First-principles data

amorphous MgSiO3, one Ne atom, at one cell's bottleneck, in a ring of 1 Mg, 4 Si and 5 O atoms, centred 1.77 Å from the nearest atom of the undisturbed glass, closest contact Ne to O 2.28 Å
functional: r2SCAN+rVV10
remark: a learned potential made the glass
length of the hop over the barrier: 6.5 Å
largest net move of an atom of the glass in the hop over the barrier: 0.2 Å
barrier of that single hop from its shallower side (at coarser settings): 1.74 eV
barrier of that single hop from its deeper side (at coarser settings): 1.75 eV

non-crystalline In2O3, one He atom, at one cell's bottleneck, in a ring of 3 In and 3 O atoms, centred 1.82 Å from the nearest atom of the undisturbed glass, closest contact He to O 2.03 Å
functional: r2SCAN+rVV10
remark: a learned potential made the glass
length of the hop over the barrier: 7.5 Å
largest net move of an atom of the glass in the hop over the barrier: 0.1 Å
barrier of that single hop from its shallower side (at coarser settings): 1.60 eV
barrier of that single hop from its deeper side (at coarser settings): 1.74 eV

borosilicate glass with four B to 15 Si (modelled as Si30B8O72), one HF molecule, at one cell's bottleneck, in a ring of 8 Si and 8 O atoms, centred 2.22 Å from the nearest atom of the undisturbed glass, closest contact H to O 1.70 Å
functional: r2SCAN+rVV10
remark: the glass is a bond-switching model
length of the hop over the barrier: 3.1 Å
largest net move of an atom of the glass in the hop over the barrier: 0.4 Å
barrier of that single hop from its shallower side (at coarser settings): 0.21 eV
barrier of that single hop from its deeper side (at coarser settings): 0.22 eV